First-principles data

InGaZnO4 in the amorphous state, O atom (bonded to 1 In, 1 Ga and 2 Zn; 3.98 Å from the defect) at an O vacancy holding one H (charge +1; as H on metal; the missing O was bonded to 2 Ga and 1 Zn; nearest metals Ga at 1.8 Å, Zn at 2.0 Å, Ga at 2.8 Å, Zn at 3.2 Å and In at 3.3 Å); r2SCAN (remark: such values missed their lab check; a learned potential made the glass); ¹⁷O QCC (C_Q) 2.60 MHz; quadrupolar asymmetry parameter ηQ 0.58